Calculated properties

[ωB97M-V/SMD//B3LYP-D4] F⁻-induced Si–N bond scission in Si(NH2)2(OH)-NHSiH3 (a cluster representing silicon nitride) in water, 2 further explicit waters, etchant at 1 mol/L, associative path (remark: this method missed its lab check): E_elec(PC) rel. to isolated reactants = -55.9 kJ mol⁻¹